DFT results

Q: What does r²SCAN give for Hg3SnS2F6 (space group P-3m1)?
A: The E(VB) − E(VB−1) is 0.00 eV.